DFT results

formula  symmetry  functional  bulk modulus K [GPa]  lab value
NdMg7  Fm-3m, no. 225  DFT (PBE)  33  -
rutile tin dioxide  P4_2/mnm, no. 136  r2SCAN+rVV10  213  bulk modulus 212.3 GPa (rutile)
SrEuCo4As4  Cmmm, no. 65  r2SCAN meta-GGA  74  -
K2HgBr4 (potassium tetrabromomercurate)  Fd-3m, no. 227  r2SCAN+rVV10  19  -